Within RPBE on r²SCAN geometries, a substitutional Ni impurity at the N site (Ni_N) in WN (tungsten mononitride) (space group Pm-3m, #221) (remark: not checked against measurements) is found to have a solution energy (against bulk Ni and N2) of 2.43 eV.
Within LAK on r²SCAN geometries, an O atom (bonded to 1 In, 1 Ga and 2 Zn at 1.86 to 2.24 Å) in amorphous-phase InGaZnO4 (defect-free, quenched sample 7) (remark: such values missed their lab check; a learned potential made the glass; the sign means little, as η is near 1) is found to have a quadrupole coupling C_Q of ¹⁷O of -1.05 MHz.
Within r²SCAN+rVV10, a 4-atom aluminum nucleus on the clean GaAs(110) surface (lowest heaped or upright form) (remark: may include a change of the surface itself) is found to have a shortest Al-Al distance within the cluster of 2.51 Å, a shortest distance to a surface As atom of 2.48 Å, a net Hirshfeld spin moment on the cluster of 0.0 μB and an adhesion energy against the free cluster frozen in this shape (positive if bound) of 5.38 eV.
an isolated slab with 6 metal-atom layers built from bulk antipolar Pbca ZrO2 in the (100) orientation (indexed on a 10.1 × 5.3 × 5.1 Å cell, with 1 HCl taken up on each face per 27 Å² cell) was studied in r²SCAN on r²SCAN+rVV10 geometries (remark: not checked against measurements; sensitive to the arrangement of H), where its magnitude of the difference between its faces' vacuum levels equals 0.00 eV.
The reaction [C4H9O3P]H* + MoCl5 → [C4H9O3P]MoCl4* + HCl at a full inhibitor layer of butylphosphonic acid (bound by BuPO3H2 → PC4H10O3* + ½ H2; 5.9 per nm²) on clean Mo(110) surface (1.54 nm² cell) was studied in optB88-vdW//r²SCAN+rVV10 (remark: not checked against measurements; from a constrained structure, not a true saddle), where its transition-state energy (relative to the separated reactants) equals 3.50 eV.
The reaction SiCl4(g) → SiCl3* + Cl* (dissociative adsorption; SiCl3 goes to the C atom and Cl to the Si atom) at an atom of a step's edge and a top atom bonded to it (bare Si and bare C) on stepped 4H-SiC(000-1) surface with bilayer steps, H-terminated except at the reaction site (2.62 nm² cell) was studied in ωB97M-V//r²SCAN+rVV10 (remark: r2SCAN+rVV10 missed its lab check on barriers), where its activation barrier (from the adsorbed state) equals 0.11 eV, its transition-state energy (relative to the separated reactants) equals -0.41 eV, its reverse barrier equals 3.19 eV and its overall barrier (largest rise from any state to a later one) equals 0.11 eV.
Within detailed balance with unit sticking on rev-vdW-DF2, Al(acac)(CH3)2(ads) on RhAl(110) terminated by a mixed Al/Rh layer (acac: acetylacetonate) (remark: this method missed its lab check on binding energies) is found to have a log10 of the desorption rate constant in s⁻¹ (200 °C) of 5.0, a log10 of the desorption rate constant in s⁻¹ (300 °C) of 7.9 and a log10 of the desorption rate constant in s⁻¹ (400 °C) of 9.8.
The recoil ejection of SiH from the surface of H/Si(100) at a coverage of 3.4 nm⁻² (substrate initially bare with p(2×2) buckled dimers) (kick along the outward normal to the group SiH as a whole, which has 3 Si-Si bonds to the surface and whose Si lies 1.39 Å below the highest atom, 1.18 nm² cell at 0 K) was studied in r²SCAN molecular dynamics (remark: this method missed its lab check on differences between elements' cohesive energies), where its threshold recoil energy equals 9.47 eV and its ratio of the threshold recoil energy to the frozen-atom removal energy equals 1.36.
Within GGA-PBEsol, the band of the antisymmetric Hf-O stretch of O bonded to two Hf (mixed with the skeletal bend at Hf bonded to seven O; one mode per cell) at the reacting site after the step O-H* + Hf(OMe)4 → O-Hf(OMe)3* + MeOH on hydroxylated m-HfO2(-111) with 2.3 terminal and 2.3 bridging OH groups per nm² (1.3 nm² cell) (remark: not checked against measurements; the product may have lower forms) is found to have an infrared intensity (per cell, field normal to the surface) of 98 km/mol.
Within optB88-vdW//rev-vdW-DF2, CH3CH2C on Co(0001) (remark: the same calculation in rev-vdW-DF2 missed its lab check) is found to have a formation energy (against CH4(g) and H2(g)) of 1.85 eV.
polar orthorhombic (Pca21) HfO2 with Sc on 6.25% of the cation sites and W on 3.12% of the cation sites (stress-free, one quasi-random Hf29Sc2WO64 cell, single domain, axis 1 the long one and 3 along the polarization as counted from fluorite) was studied in r²SCAN (remark: not checked against measurements), where its elastic constant C11 equals 359 GPa, its elastic constant C22 equals 404 GPa, its elastic constant C33 equals 400 GPa, its elastic constant C23 equals 128 GPa, its elastic constant C13 equals 100 GPa and its elastic constant C12 equals 135 GPa.
Within r²SCAN, an O atom (bonded to 1 In and 2 Ga; 2.82 Å from the defect) at an O vacancy (charge 0; the missing O was bonded to 3 In and 1 Ga; nearest metals Ga at 1.7 Å, In at 2.0 Å, In at 2.5 Å, In at 2.7 Å and In at 3.2 Å) in amorphous In-Ga oxide (In:Ga = 1:1) (remark: not checked against measurements; a learned potential made the glass; it may ionize in a larger cell; with the core hole its sign may differ) is found to have an initial-state O 1s binding-energy shift (relative to its element's mean in the defect-free film) of 0.10 eV and an initial-state O 1s binding-energy shift (relative to the same atom without the defect) of 0.10 eV.
Within HSE, a Si dangling bond (backed by two Si and one Ge, a model of the Pb1 centre) near the interface of SiO2/Si0.5Ge0.5(001) strained to Si (1.0 Å into the Si0.5Ge0.5 from interface 1) (remark: one site in one model; this method missed its lab check) is found to have an isotropic Si-29 hyperfine coupling of the atom with the most spin (charge state 0) of -333.9 MHz.
The reaction C6H9* + H2 → hexyne + H* at a full inhibitor layer of 3-hexyne (bound by hexyne → C6H9* + ½ H2; 3.2 per nm²) on clean Ru(0001) surface (1.57 nm² cell, gas at 10 Pa) was studied in transition-state theory on r²SCAN+rVV10 (remark: this method missed its lab check on layers' densities and losses; a barrierless path may exist; a higher saddle may lie on the way), where its log10 of the reverse rate constant in s⁻¹ (250 °C) equals 9.0 and its log10 of the reaction probability per collision (250 °C) equals -13.6.
the fragmentation pathway [VF4]⁺ → VF3 + [F]⁺ (gas phase) was studied in ωB97M-V//ωB97X-D3(BJ) (remark: not checked against measurements), where its dissociation energy at 0 K equals 11.23 eV.
Within HSE06 on r²SCAN geometries, an ordered alloy with Mg substituting for 1 of 8 Al atoms in AlN (aluminium nitride) (space group P6_3mc, #186) (wurtzite structure, neutral Al7MgN8 cell of symmetry P3m1, in shear on (10-10) along [-12-10], other stresses relaxed) (remark: not checked against measurements; earlier instabilities weren't tested) is found to have an ideal shear strength (estimated at r2SCAN's peak strain) of 14.5 GPa.
An F atom (in F5Mo; bonded to Mo, and to Ni of the surface) of reacted MoF6 (split into F4Mo (on Ni and Si) and 2 × F (on Si)) on bare (010) surface of NiSi (space group Pnma, b < a and b < c) (coverage 0.89 per nm²) was studied in RPBE ΔSCF on r²SCAN+rVV10 geometries (remark: not checked against measurements; the thin slab distorts; the surface is metastable, as it has a lower form; other products may be lower), where its core-level F 1s binding-energy shift (relative to F bonded to Mo in gaseous MoF6, after adding the adsorbate-free surface's work function) equals -4.36 eV.
Within r²SCAN ΔSCF on r²SCAN+rVV10 geometries, an Al atom (in C2H6Al; bonded to 2 C, and to O and F of the surface) of reacted AlMe3 (split into C2H6Al (on F and O) and CH3 (on Si)) on non-crystalline SiO2 carrying 4.1 fluorine atoms per nm² of surface (coverage 0.69 per nm²) (remark: its lab check passed, but had no case like this; one small patch, and a learned potential made the glass; the surface is metastable, as it has a lower form; its calibration, in a metal, may not carry over; other products may be lower) is found to have a core-level Al 2p3/2 binding energy (from the vacuum level of the adsorbate-free surface, calibrated to one measured line) of 79.87 eV.
the reaction Al(CH3CH(CH2)CH3)(EtCp)* → Al(EtCp)* + CH3CH(CH2)CH3* on Al/Co-terminated CoAl(110) was studied in harmonic transition-state theory on optB88-vdW//rev-vdW-DF2 (remark: the same calculation in rev-vdW-DF2 missed its lab check on barriers), where its log10 of the backward rate constant in s⁻¹ (300 °C, per site at unit coverages) equals 3.7.
one Sb atom on a free-standing graphene membrane with a F-terminated nanopore made by removing one six-membered ring, with 6 rim atoms bearing one F each was studied in RPBE on r²SCAN+rVV10 geometries (remark: not checked against measurements; a trap on the path costs more to leave; the highest hop lies on one face, not in the crossing; assumes that the spin changes freely), where its barrier to pass through the sheet from where it lands equals 1.86 eV.
Within r²SCAN + Landauer transport, the Σ65 (11 3 0)[001] symmetric tilt grain boundary in bcc W (remark: this method missed its lab check) is found to have a specific resistance of 0.944 fΩ m², a mean electron reflection probability of 45.2 % and a Landauer conductance per area of 0.4791 ×10¹⁵ S/m².
Within HSE06 on r²SCAN geometries, a Zn atom (bonded to 4 O; 3.80 Å from the defect) at an O vacancy holding one H (charge +1; as H on metal; the missing O was bonded to 1 In and 2 Zn; nearest metals Zn at 1.9 Å, In at 2.1 Å, Zn at 2.4 Å, Zn at 3.0 Å and Zn at 3.0 Å) in amorphous oxide with a metal composition of In:Ga:Zn = 1:3:6 (remark: such values missed their lab check; a learned potential made the glass) is found to have a quadrupole coupling C_Q of ⁶⁷Zn of 15.1 MHz.
Within HSE, single Al adatom on a freestanding 1T-ZrSe2 monolayer (remark: a further charge may be stable) is found to have a most stable charge with Fermi level in mid gap of 1 e, a highest stable charge of 2 e and a lowest stable charge of 0.00 e.
Within HSE06 + Boltzmann transport with a constant mean free path, Sr3Ir4Sn4 (space group I-43m, #217) (r2SCAN structure) (remark: not checked against measurements) is found to have a transverse orbital magnetoresistance Δρ/ρ (averaged over three axes, with field times mean free path at 100 T nm) of 1.9 %, a transverse orbital magnetoresistance Δρ/ρ (averaged over three axes, with field times mean free path at 1000 T nm) of 63 %, a longitudinal orbital magnetoresistance Δρ/ρ (averaged over three axes, with field times mean free path at 100 T nm) of 1.2 % and a longitudinal orbital magnetoresistance Δρ/ρ (averaged over three axes, with field times mean free path at 1000 T nm) of 25 %.
an O vacancy near the interface of Al2O3 on 4H-SiC(0001) (0.5 Å into the amorphous Al2O3 from interface 2, the C face, (000-1), of 4H-SiC against Al2O3, at a site bonded to 1 Al + 1 C) was studied in HSE (remark: one site in one model; this method missed its lab check), where its isotropic C-13 hyperfine coupling of the atom with the most spin (charge state +1) equals 87.4 MHz.
Within r²SCAN with HSE06 band edges, H at an interstitial site (H_i) in rutile titania (remark: a further charge may be stable; not checked against measurements) is found to have a highest stable charge of 1 e and a lowest stable charge of 0.00 e.
The etch step *Ga + *NH2 + HF(g) → *Ga-F + NH3(g) (HF turning NH2 into NH3) on GaN(10-10) with all top-layer Ga and N atoms singly terminated by NH2 and H, respectively (0.99 nm² cell) was studied in r²SCAN+rVV10 (remark: the saddle covers only a later part of the step; charges from the smooth valence density), where its Bader charge of the reacting Ga atom at the transition state equals 1.70 e, its Bader charge of the reacting N atom at the transition state equals -1.38 e, its Bader charge of the reacting F atom at the transition state equals -0.83 e and its Bader charge of the reacting H atom at the transition state equals 0.53 e.
Within ωB97M-V//ωB97X-D3(BJ), gas-phase cleavage of V(SH)3⁺ into V(SH)2 and SH with charge retention on SH (remark: not checked against measurements; unsure, as CCSD(T) disagrees) is found to have a dissociation energy at 0 K of 4.68 eV.
An O atom (bonded to 4 In; 2.75 Å from the defect) at interstitial H (charge +1; as a hydroxyl; nearest metals Ga at 2.4 Å, In at 2.6 Å, In at 2.9 Å, In at 3.1 Å and In at 3.3 Å) in amorphous oxide with a metal composition of In:Ga:Zn = 10:1:1 was studied in r²SCAN (remark: such values missed their lab check; a learned potential made the glass; includes a lasting rearrangement of the glass), where its quadrupole coupling C_Q of ¹⁷O equals 0.96 MHz and its field-gradient asymmetry η equals 0.68.
one Sb atom filling a single Mo vacancy 2.4 Å beneath the Si-terminated (110) facet of Mo3Si was studied in r²SCAN+rVV10 on rescaled rev-vdW-DF2 geometries (remark: the same calculation in rev-vdW-DF2 missed its lab check on pure metals; metastable, as a structure with a displaced host atom lies over 1 eV lower), where its substitution energy (Sb taken from gaseous SbH3 minus 3/2 H2, Mo returned to solid Mo) equals 1.94 eV and its segregation energy (from the like site 4.1 Å deep, negative if this site is favored) equals 0.13 eV.
*SiH2I → *SiH2 + *I on t-WSi2(112) (tetragonal phase, Si-terminated) was studied in rev-vdW-DF2 (remark: not checked against measurements), where its reaction energy (each species adsorbed separately) equals -0.56 eV.
Within r²SCAN, Ga2O3 (space group C2/m) (β-gallia-type structure, axes b < c < a, β = 104°, in tension along [100], other stresses relaxed) is found to have a transverse strain (along [010], at 11.2% tensile strain) of -2.8 % and a transverse strain (along [010], at 12.5% tensile strain) of -3.0 %.